Computed values

Formula & Method & log₁₀(p/cm⁻³) & log10 concentration at the solubility limit (at./cm³) & Solute supersaturation Δμ [eV] \\
\hline
10^20.7 cm⁻³ Nb-doped WSe$_{2}$ from growth at 1100 °C and anion share 0.65 & HSE06 defect energies with mass action & 20.70 & 21.03 & -0.228 \\